{"formula": "Mg-Ti-Au-Ag compound MgTiAuAg", "sg": "#216", "case": "(110) face, 11.4-Å-thick slab", "xc": "EAM (force field)", "E_surf [J m-2]": 0.89}
{"formula": "Co-Pt-Ni compound Co2Pt2Ni3", "sg": "#160", "case": "(11-20) face, 5.2-Å-thick slab", "xc": "EAM (force field)", "E_surf [J m-2]": 2.40}
{"formula": "TiPdAu", "sg": "I4mm", "case": "(100) surface, 8.3 Å film", "xc": "r2SCAN", "E_surf [J m-2]": 2.23}
{"formula": "Mg-Ti-Ta compound MgTiTa", "sg": "#129", "case": "(110) face, 6.9-Å-thick slab", "xc": "r2SCAN", "E_surf [J m-2]": 1.79}
{"formula": "Cs2TeCl4Br2", "sg": "I4/mmm", "case": "(100) surface, 3.8 Å film", "xc": "PBEsol+D3(BJ)", "remark": "doubtful: it includes the strain energy of another functional's geometry", "E_surf [J m-2]": 0.21}
{"formula": "Ir-Co compound IrCo2", "sg": "#12", "case": "(001) face, 17.5-Å-thick slab", "xc": "SevenNet-l3i5 (machine-learned potential)", "E_surf [J m-2]": 2.35}
{"formula": "wurtzite magnesium monosulfide(11-20)", "sg": "#186", "case": "6.0-Å-thick slab", "xc": "PBEsol", "E_surf [J m-2]": 0.63}
{"formula": "Sc-Pt-Sn compound Sc2PtSn", "sg": "#11", "case": "(010) face, 6.6-Å-thick slab", "xc": "r2SCAN", "E_surf [J m-2]": 1.39}